{"formula": "NbCoGa2", "sg": "P4/mmm", "case": "-3% uniaxial strain along [100]", "xc": "PBEsol+DMFT", "computed E_gap [eV]": 0.00}